r²SCAN run on InGaZnO4 (amorphous), O atom (bonded to 1 In and 2 Ga; to 1 In, 2 Ga and 1 Zn without the defect; 2.49 Å from the defect) at an O vacancy (charge 0; the missing O was bonded to 2 In, 1 Ga and 1 Zn; nearest metals In at 2.0 Å, In at 2.1 Å, Ga at 2.4 Å, Zn at 2.4 Å and In at 3.2 Å) (remark: such values missed their lab check; a learned potential made the glass) finished: ¹⁷O quadrupole coupling C_Q (eQV_zz/h) = 4.24 MHz, quadrupolar asymmetry = 0.55